1. LaInSn2 [P4/mmm]: r2SCAN CIE 1976 lightness 86, a* 1, CIE b* 3, CIELAB chroma 4